Computed values

r2SCAN meta-GGA predicts that Li21Pd16H21 [I4/mmm] has a formation energy per atom of -0.42 eV atom⁻¹.
r2SCAN meta-GGA predicts that a (30-31) slab of hexagonal NdCo3Si2 [P6/mmm, #191] (ISPIN = 1) has a surface energy of 2.10 J m-2.
r2SCAN meta-GGA gives RbBa4TaNb12O22 [I4mm] a formation energy per atom of -2.70 eV atom⁻¹.
r2SCAN meta-GGA gives MoOsB$_{2}$ [Pmc2$_{1}$] a V/N of 10.1 Å³ per atom.